First-principles data

According to r2SCAN, Au5Pd2Ca4 [P2/m, no. 10] has a product of resistivity and electron mean free path along the least favourable axis of 25.8 ×10⁻¹⁶ Ω m².
At the r2SCAN level, Cu3RuSc4 [P4/mmm, no. 123] shows an imaginary part of the interband dielectric function at 0.5 eV of 46, an imaginary part of the interband dielectric function at 0.75 eV of 20, an imaginary part of the interband dielectric function at 1 eV of 13, an imaginary part of the interband dielectric function at 1.25 eV of 13, an imaginary part of the interband dielectric function at 1.5 eV of 14 and an imaginary part of the interband dielectric function at 2 eV of 11.
According to r2SCAN, SnAuDy [P6_3mc, no. 186] has an average Bader charge of Dy of 1.61 e, an average Bader charge of Au of -1.35 e and an average Bader charge of Sn of -0.27 e.
According to r2SCAN, RuAg3O4 [P-1, no. 2] has a ΔE to next VB (same spin) of 0.03 eV.
According to r2SCAN, CrCa5N5 [Pbcm, no. 57] has an average Bader charge of Ca of 1.42 e, an average Bader charge of Cr of 1.67 e and an average Bader charge of N of -1.76 e.
At the r2SCAN+rVV10 level, TlPdBr3 [C2/c] shows an enthalpy of formation of -0.60 eV atom⁻¹.
According to r2SCAN, SnCs2Te3O12 [R-3m, no. 166] has a m*_DOS (electrons) of 0.30 mₑ, a conduction band effective density of states Nc at 300 K of 4.1e+18 cm^-3, an energy difference between the first and second conduction bands of 4.26 eV, a hole mass of 3.5 mₑ, a hole DOS effective mass of 9.4 mₑ and a valence band effective density of states Nv at 300 K of 7.2e+20 cm^-3.
At the r2SCAN+U level, NbZrFeCaO7 [C2/c, no. 15] shows an enthalpy of formation of -3.07 eV atom⁻¹.